Relaxed structures from a DFT study of interstitial Be at the 30° Shockley partial in Si (Fd-3m)

They can include metastable forms and reference structures, such as a clean host or a free molecule. Learned potentials proposed many of the starting structures, and made any amorphous part.

The defect in the perfect supercell (BeSi576, charge -2), relaxed in r2SCAN:
577
Lattice="20.0042 -18.8602 0 20.0042 18.8602 0 0 0 15.3993" pbc="T T T"
Si 22.225 -15.718 -0.001
Si 15.56 -13.352 0.001
Si 22.228 -13.36 -0.002
Si 17.784 -12.569 -0.001
Si 24.451 -12.575 -0.001
Si 11.113 -10.21 0.001
Si 17.785 -10.213 -0.001
Si 24.453 -10.216 -0.001
Si 13.337 -9.427 0
Si 20.008 -9.429 -0.001
Si 26.676 -9.432 -0.001
Si 13.338 -7.07 0
Si 20.01 -7.071 -0.001
Si 26.677 -7.073 -0.001
Si 8.889 -6.284 -0.001
Si 15.561 -6.286 -0.001
Si 22.232 -6.287 -0.001
Si 28.902 -6.29 -0.001
Si 8.889 -3.927 -0.001
Si 15.562 -3.93 -0.001
Si 11.112 -3.144 -0.001
Si 17.786 -3.146 -0.001
Si 4.441 -0.787 -0.001
Si 11.113 -0.788 -0.001
Si 17.786 -0.79 -0.001
Si 24.455 -0.786 -0.001
Si 37.78 -0.786 -0.002
Si 6.664 -0.003 -0.001
Si 13.337 -0.005 -0.001
Si 20.009 -0.004 0
Si 33.343 0.028 0.011
Si 6.666 2.354 -0.001
Si 13.338 2.352 0
Si 20.008 2.352 -0.001
Si 26.676 2.359 -0.001
Si 33.336 2.378 0.003
Si 8.889 3.138 0
Si 15.561 3.135 0.001
Si 22.23 3.141 -0.001
Si 28.895 3.156 0.004
Si 35.563 3.152 -0.001
Si 8.891 5.494 -0.001
Si 15.561 5.491 0.001
Si 22.229 5.499 -0.001
Si 28.894 5.511 0.003
Si 11.114 6.276 0
Si 17.785 6.275 0.003
Si 24.451 6.288 0
Si 31.118 6.294 0.001
Si 11.114 8.632 0
Si 17.783 8.63 0.003
Si 24.449 8.646 0
Si 13.341 9.406 0.002
Si 20.002 9.427 -0.001
Si 26.671 9.434 0
Si 13.334 11.756 0.009
Si 26.67 11.791 0
Si 22.223 12.572 -0.001
Si 20 18.858 -0.001
Si 18.891 -15.716 1.924
Si 18.893 -13.358 1.924
Si 25.562 -13.361 1.923
Si 14.447 -12.568 1.926
Si 21.117 -12.573 1.924
Si 14.448 -10.211 1.925
Si 21.119 -10.216 1.924
Si 27.786 -10.22 1.924
Si 10.001 -9.423 1.924
Si 16.673 -9.428 1.924
Si 23.342 -9.431 1.924
Si 10 -7.067 1.924
Si 16.673 -7.071 1.924
Si 23.344 -7.073 1.924
Si 30.009 -7.078 1.923
Si 12.225 -6.284 1.924
Si 18.898 -6.287 1.924
Si 25.567 -6.288 1.924
Si 32.23 -6.293 1.921
Si 5.551 -3.927 1.924
Si 12.225 -3.928 1.924
Si 18.899 -3.931 1.924
Si 25.572 -3.93 1.923
Si 32.231 -3.933 1.917
Si 7.775 -3.143 1.924
Si 14.45 -3.146 1.924
Si 21.123 -3.147 1.924
Si 27.795 -3.144 1.92
Si 34.449 -3.144 1.916
Si 1.106 -0.786 1.924
Si 7.776 -0.786 1.924
Si 14.45 -0.79 1.924
Si 21.122 -0.79 1.924
Si 27.791 -0.785 1.923
Si 34.453 -0.785 1.922
Si 3.33 -0.001 1.924
Si 10.001 -0.003 1.924
Si 16.674 -0.007 1.924
Si 23.344 -0.002 1.924
Si 30.01 0.007 1.926
Si 36.672 0.002 1.923
Si 16.675 2.348 1.924
Si 3.332 2.356 1.924
Si 10.002 2.353 1.924
Si 23.342 2.356 1.924
Si 30.007 2.365 1.926
Si 36.673 2.361 1.923
Si 5.555 3.141 1.924
Si 12.226 3.136 1.925
Si 18.897 3.134 1.925
Si 25.564 3.144 1.924
Si 32.227 3.156 1.928
Si 12.228 5.492 1.925
Si 18.898 5.491 1.926
Si 25.563 5.503 1.924
Si 32.227 5.512 1.928
Si 7.781 6.283 1.924
Si 14.452 6.274 1.928
Si 21.117 6.284 1.924
Si 27.783 6.296 1.926
Si 14.45 8.63 1.928
Si 21.115 8.643 1.924
Si 27.782 8.652 1.926
Si 10.005 9.424 1.923
Si 16.67 9.421 1.925
Si 23.336 9.431 1.925
Si 16.667 11.779 1.924
Si 23.335 11.789 1.924
Si 18.887 12.572 1.923
Si 25.557 12.577 1.925
Si 18.88 14.93 1.92
Si 21.104 15.716 1.922
Si 20.003 -16.503 3.849
Si 22.225 -15.718 3.849
Si 15.56 -13.357 3.849
Si 22.228 -13.36 3.849
Si 17.783 -12.573 3.849
Si 24.451 -12.575 3.849
Si 11.112 -10.206 3.85
Si 17.785 -10.214 3.849
Si 24.453 -10.217 3.849
Si 13.336 -9.425 3.849
Si 20.007 -9.43 3.849
Si 26.675 -9.432 3.849
Si 13.338 -7.069 3.849
Si 20.009 -7.073 3.849
Si 26.677 -7.074 3.849
Si 8.889 -6.283 3.849
Si 15.561 -6.286 3.849
Si 22.232 -6.287 3.849
Si 28.899 -6.289 3.849
Si 8.889 -3.927 3.849
Si 15.562 -3.93 3.849
Si 22.235 -3.93 3.849
Si 28.901 -3.931 3.848
Si 35.558 -3.932 3.849
Si 4.438 -3.144 3.849
Si 11.112 -3.144 3.849
Si 17.786 -3.146 3.849
Si 24.459 -3.144 3.85
Si 31.123 -3.143 3.849
Si 4.442 -0.787 3.849
Si 11.113 -0.788 3.849
Si 17.786 -0.79 3.849
Si 24.456 -0.787 3.849
Si 31.121 -0.785 3.849
Si 37.783 -0.786 3.85
Si -0.003 -0.001 3.849
Si 6.665 -0.002 3.849
Si 13.337 -0.005 3.849
Si 20.009 -0.006 3.849
Si 26.679 0 3.849
Si 33.343 -0.001 3.85
Si 20.009 2.35 3.849
Si 6.667 2.356 3.849
Si 13.338 2.351 3.849
Si 26.676 2.358 3.849
Si 33.341 2.36 3.849
Si 8.89 3.14 3.849
Si 15.563 3.132 3.849
Si 22.23 3.141 3.849
Si 35.564 3.146 3.849
Si 28.896 3.151 3.849
Si 8.893 5.498 3.849
Si 15.564 5.487 3.849
Si 22.229 5.499 3.849
Si 28.895 5.509 3.85
Si 11.116 6.282 3.849
Si 17.785 6.278 3.849
Si 24.451 6.288 3.849
Si 31.116 6.299 3.85
Si 11.114 8.64 3.849
Si 17.783 8.635 3.849
Si 24.449 8.646 3.849
Si 13.337 9.425 3.849
Si 20.003 9.428 3.849
Si 26.67 9.437 3.849
Si 13.335 11.786 3.849
Si 19.999 11.787 3.849
Si 26.67 11.793 3.85
Si 15.557 12.569 3.849
Si 22.222 12.573 3.849
Si 22.218 14.931 3.848
Si 17.776 15.716 3.849
Si 18.892 -15.715 5.774
Si 18.894 -13.358 5.774
Si 25.562 -13.362 5.774
Si 14.448 -12.568 5.773
Si 21.117 -12.573 5.774
Si 14.448 -10.211 5.773
Si 21.119 -10.216 5.774
Si 27.787 -10.219 5.774
Si 10 -9.422 5.775
Si 16.673 -9.428 5.774
Si 23.342 -9.431 5.774
Si 10 -7.066 5.774
Si 16.673 -7.071 5.774
Si 23.344 -7.073 5.774
Si 30.01 -7.077 5.775
Si 12.225 -6.284 5.774
Si 18.898 -6.288 5.774
Si 25.567 -6.289 5.774
Si 32.23 -6.291 5.777
Si 5.55 -3.926 5.774
Si 12.225 -3.928 5.774
Si 18.899 -3.931 5.774
Si 25.573 -3.931 5.776
Si 32.232 -3.932 5.782
Si 7.775 -3.143 5.774
Si 14.45 -3.146 5.774
Si 21.124 -3.147 5.774
Si 27.797 -3.144 5.777
Si 34.449 -3.143 5.781
Si 1.106 -0.786 5.775
Si 7.776 -0.787 5.774
Si 14.45 -0.79 5.774
Si 21.122 -0.79 5.774
Si 27.791 -0.786 5.775
Si 34.452 -0.784 5.778
Si 3.329 -0.001 5.774
Si 10.001 -0.003 5.774
Si 16.674 -0.007 5.774
Si 23.344 -0.002 5.774
Si 30.01 0.007 5.773
Si 36.672 0.002 5.776
Si 16.674 2.349 5.774
Si 3.332 2.357 5.774
Si 10.002 2.353 5.774
Si 23.343 2.356 5.774
Si 30.008 2.365 5.772
Si 36.673 2.361 5.775
Si 5.555 3.141 5.774
Si 12.226 3.136 5.773
Si 18.897 3.135 5.772
Si 25.564 3.144 5.774
Si 32.228 3.154 5.77
Si 12.228 5.493 5.772
Si 18.897 5.491 5.772
Si 25.563 5.502 5.774
Si 32.228 5.511 5.771
Si 7.781 6.283 5.774
Si 14.452 6.274 5.77
Si 21.117 6.284 5.774
Si 27.783 6.296 5.773
Si 14.451 8.629 5.77
Si 21.115 8.643 5.774
Si 27.782 8.652 5.773
Si 10.005 9.424 5.775
Si 16.671 9.421 5.772
Si 23.336 9.431 5.774
Si 16.668 11.779 5.773
Si 23.334 11.789 5.774
Si 18.887 12.571 5.775
Si 25.556 12.577 5.774
Si 18.882 14.93 5.778
Si 21.105 15.716 5.775
Si 20.002 -16.503 7.7
Si 22.225 -15.718 7.699
Si 15.56 -13.352 7.698
Si 22.228 -13.36 7.699
Si 17.784 -12.569 7.698
Si 24.45 -12.575 7.699
Si 11.113 -10.21 7.697
Si 17.785 -10.213 7.698
Si 24.453 -10.217 7.699
Si 13.337 -9.427 7.698
Si 20.008 -9.429 7.699
Si 26.676 -9.432 7.699
Si 13.337 -7.07 7.699
Si 20.01 -7.071 7.699
Si 26.678 -7.073 7.699
Si 8.889 -6.284 7.699
Si 15.561 -6.287 7.699
Si 22.233 -6.287 7.699
Si 28.902 -6.29 7.7
Si 35.56 -3.96 7.704
Si 8.888 -3.928 7.699
Si 15.562 -3.93 7.699
Si 22.236 -3.93 7.7
Si 28.907 -3.931 7.707
Si 4.437 -3.144 7.7
Si 11.112 -3.144 7.699
Si 17.785 -3.146 7.699
Si 24.46 -3.144 7.701
Si 31.124 -3.116 7.706
Si 4.441 -0.788 7.699
Si 11.113 -0.788 7.699
Si 17.786 -0.79 7.699
Si 24.455 -0.786 7.699
Si 31.122 -0.757 7.705
Si 37.78 -0.786 7.7
Si 6.664 -0.003 7.699
Si 13.336 -0.005 7.698
Si 20.009 -0.004 7.699
Si 26.678 -0.001 7.7
Si 33.344 0.025 7.691
Si 6.666 2.354 7.699
Si 13.338 2.352 7.698
Si 20.008 2.353 7.698
Si 26.677 2.358 7.699
Si 33.338 2.377 7.696
Si 8.889 3.138 7.699
Si 15.561 3.135 7.697
Si 22.23 3.141 7.699
Si 28.896 3.155 7.695
Si 35.564 3.152 7.699
Si 8.891 5.494 7.698
Si 15.561 5.492 7.697
Si 22.229 5.499 7.698
Si 28.895 5.51 7.696
Si 11.114 6.276 7.697
Si 17.785 6.275 7.695
Si 24.451 6.287 7.699
Si 31.118 6.294 7.698
Si 11.115 8.632 7.699
Si 17.783 8.63 7.694
Si 24.449 8.645 7.699
Si 13.341 9.407 7.696
Si 20.002 9.427 7.699
Si 26.671 9.434 7.699
Si 13.335 11.757 7.69
Si 20 11.787 7.7
Si 26.67 11.791 7.699
Si 15.555 12.542 7.704
Si 22.223 12.572 7.699
Si 22.217 14.93 7.701
Si 17.77 15.716 7.705
Si 20 18.859 7.699
Si 18.895 -15.706 9.624
Si 18.897 -13.351 9.623
Si 25.559 -13.366 9.623
Si 14.448 -12.567 9.623
Si 21.119 -12.569 9.624
Si 14.449 -10.21 9.623
Si 21.121 -10.213 9.624
Si 27.782 -10.229 9.624
Si 10.002 -9.426 9.623
Si 16.673 -9.427 9.624
Si 23.344 -9.43 9.624
Si 10.001 -7.069 9.624
Si 16.673 -7.071 9.624
Si 23.346 -7.072 9.624
Si 30.003 -7.103 9.618
Si 12.225 -6.285 9.624
Si 18.898 -6.287 9.624
Si 25.57 -6.288 9.625
Si 32.224 -6.339 9.613
Si 32.226 -3.997 9.62
Si 5.551 -3.928 9.624
Si 12.225 -3.929 9.624
Si 18.898 -3.93 9.624
Si 25.575 -3.93 9.628
Si 7.775 -3.144 9.624
Si 14.45 -3.146 9.623
Si 21.122 -3.145 9.624
Si 27.799 -3.143 9.63
Si 34.454 -3.084 9.616
Si 1.103 -0.787 9.625
Si 7.776 -0.787 9.624
Si 14.449 -0.789 9.623
Si 21.121 -0.789 9.624
Si 27.791 -0.784 9.627
Si 34.459 -0.742 9.614
Si 3.327 -0.003 9.624
Si 10 -0.004 9.624
Si 16.673 -0.005 9.623
Si 23.343 -0.001 9.624
Si 30 0.027 9.621
Si 36.679 0.026 9.619
Si 3.329 2.354 9.624
Si 10.001 2.352 9.623
Si 16.673 2.351 9.623
Si 23.343 2.357 9.623
Si 30.007 2.378 9.62
Si 36.678 2.377 9.626
Si 5.553 3.138 9.624
Si 12.225 3.135 9.623
Si 18.896 3.137 9.623
Si 25.564 3.144 9.624
Si 32.23 3.157 9.625
Si 12.226 5.491 9.623
Si 18.896 5.494 9.622
Si 25.563 5.503 9.623
Si 32.229 5.51 9.623
Si 7.777 6.276 9.623
Si 14.45 6.274 9.623
Si 21.117 6.284 9.623
Si 27.784 6.293 9.623
Si 14.447 8.627 9.624
Si 21.115 8.642 9.624
Si 27.783 8.649 9.623
Si 10 9.407 9.626
Si 16.67 9.405 9.618
Si 23.336 9.43 9.624
Si 16.678 11.756 9.62
Si 23.335 11.788 9.624
Si 18.887 12.569 9.626
Si 25.557 12.575 9.624
Si 18.877 14.927 9.628
Si 21.101 15.715 9.627
Si 20 -18.856 11.549
Si 20.003 -16.498 11.548
Si 22.225 -15.716 11.549
Si 15.56 -13.351 11.549
Si 22.228 -13.359 11.549
Si 17.784 -12.568 11.548
Si 24.45 -12.576 11.548
Si 11.113 -10.21 11.549
Si 17.786 -10.212 11.549
Si 24.452 -10.219 11.548
Si 13.337 -9.427 11.549
Si 20.009 -9.428 11.549
Si 26.674 -9.437 11.549
Si 13.338 -7.07 11.549
Si 20.01 -7.071 11.548
Si 26.677 -7.079 11.549
Si 8.889 -6.285 11.549
Si 15.561 -6.286 11.549
Si 22.233 -6.286 11.548
Si 28.905 -6.318 11.549
Si 35.571 -3.998 11.55
Si 8.889 -3.929 11.549
Si 15.562 -3.93 11.549
Si 22.234 -3.929 11.549
Si 4.438 -3.146 11.549
Si 11.112 -3.145 11.549
Si 17.785 -3.145 11.549
Si 24.457 -3.143 11.549
Si 4.44 -0.788 11.549
Si 11.113 -0.788 11.549
Si 17.785 -0.788 11.548
Si 24.455 -0.785 11.549
Si 37.777 -0.759 11.549
Si 6.663 -0.004 11.549
Si 13.336 -0.005 11.549
Si 20.008 -0.003 11.549
Si 26.678 0.002 11.549
Si 6.665 2.353 11.548
Si 13.337 2.352 11.549
Si 20.007 2.354 11.549
Si 26.676 2.36 11.549
Si 33.34 2.368 11.549
Si 8.888 3.136 11.548
Si 15.561 3.135 11.548
Si 22.23 3.142 11.549
Si 28.897 3.153 11.549
Si 35.562 3.155 11.548
Si 8.89 5.493 11.549
Si 15.561 5.491 11.548
Si 22.229 5.499 11.549
Si 28.895 5.509 11.549
Si 11.114 6.275 11.549
Si 17.785 6.276 11.549
Si 24.451 6.287 11.549
Si 31.119 6.294 11.549
Si 11.115 8.628 11.549
Si 17.781 8.632 11.548
Si 24.449 8.645 11.549
Si 13.337 9.414 11.549
Si 20.002 9.425 11.549
Si 26.671 9.433 11.549
Si 20 11.783 11.549
Si 26.67 11.79 11.549
Si 15.572 12.52 11.549
Si 22.223 12.571 11.549
Si 22.219 14.929 11.549
Si 17.774 15.743 11.548
Si 28.902 -3.96 11.551
Be 33.339 -3.533 11.552
Si 31.108 -3.08 11.551
Si 31.105 -0.739 11.551
Si 33.342 0.003 11.55
Si 13.336 11.779 11.55
Si 18.896 -15.706 13.473
Si 18.897 -13.351 13.473
Si 25.559 -13.367 13.473
Si 14.448 -12.567 13.474
Si 21.119 -12.569 13.473
Si 14.449 -10.211 13.474
Si 21.121 -10.213 13.473
Si 27.781 -10.23 13.473
Si 10.001 -9.425 13.475
Si 16.673 -9.427 13.473
Si 23.344 -9.429 13.473
Si 10.001 -7.069 13.474
Si 16.674 -7.071 13.473
Si 23.346 -7.072 13.473
Si 30 -7.105 13.48
Si 12.225 -6.285 13.474
Si 18.898 -6.287 13.473
Si 25.569 -6.288 13.473
Si 32.221 -6.34 13.487
Si 32.224 -3.998 13.483
Si 5.551 -3.928 13.474
Si 12.225 -3.929 13.474
Si 18.899 -3.93 13.473
Si 25.574 -3.93 13.471
Si 7.775 -3.144 13.474
Si 14.45 -3.146 13.473
Si 21.122 -3.145 13.473
Si 27.798 -3.143 13.47
Si 34.452 -3.077 13.48
Si 1.103 -0.787 13.473
Si 7.776 -0.787 13.473
Si 14.449 -0.789 13.473
Si 21.121 -0.789 13.473
Si 27.791 -0.784 13.472
Si 34.458 -0.736 13.488
Si 3.327 -0.003 13.473
Si 10 -0.004 13.473
Si 16.674 -0.005 13.474
Si 23.343 -0.001 13.474
Si 29.999 0.028 13.478
Si 36.68 0.027 13.48
Si 3.33 2.355 13.473
Si 10.001 2.352 13.473
Si 16.673 2.351 13.474
Si 23.342 2.357 13.474
Si 30.007 2.378 13.479
Si 36.678 2.377 13.472
Si 5.553 3.137 13.473
Si 12.225 3.135 13.474
Si 18.896 3.137 13.474
Si 25.564 3.145 13.474
Si 32.23 3.156 13.473
Si 12.226 5.491 13.474
Si 18.896 5.493 13.474
Si 25.563 5.503 13.474
Si 32.229 5.51 13.474
Si 7.777 6.275 13.474
Si 14.45 6.273 13.474
Si 21.117 6.284 13.474
Si 27.784 6.293 13.475
Si 14.448 8.626 13.473
Si 21.115 8.642 13.474
Si 27.782 8.65 13.475
Si 9.999 9.405 13.472
Si 16.67 9.405 13.479
Si 23.336 9.43 13.474
Si 16.678 11.755 13.477
Si 23.335 11.788 13.474
Si 18.887 12.569 13.471
Si 25.557 12.575 13.474
Si 18.878 14.927 13.468
Si 21.101 15.715 13.47
Si 20.002 -16.503 15.398
Si 35.557 -3.961 15.391
Si 22.235 -3.93 15.398
Si 28.907 -3.931 15.392
Si 4.438 -3.144 15.398
Si 24.459 -3.144 15.397
Si 31.122 -3.116 15.394
Si 31.122 -0.758 15.394
Si 26.677 0 15.398
Si 20 11.787 15.397
Si 15.554 12.541 15.391
Si 22.217 14.93 15.396
Si 17.769 15.716 15.39
